Calculated properties

| Crystal | Case | Functional | Remark | Absolute difference in E_vac between the top and bottom surfaces [eV] |
|---|---|---|---|---|
| a free-standing (100) film of 8 cation layers cut from tetragonal (P42/nmc) ZrO2 | indexed on a 3.6 × 3.6 × 5.2 Å cell, with 1 × (O replaced by NH) on each face per 37 Å² cell | r2SCAN on r2SCAN+rVV10 geometries | not checked against measurements; it may have no barrier to the lower form; sensitive to the arrangement of H; only metastable | 0.00 |